At the DFT-PBEsol level, the (110) surface of Al2SiS [I-42d] (7.8 Å film) shows an ionization potential of 5.13 eV. According to DFT-PBEsol, Fr<sub>2</sub>NiCl<sub>6</sub>(110) [Fm-3m, #225] (t<sub>film</sub> = 7.3 Å) has an ionization potential of 6.62 eV.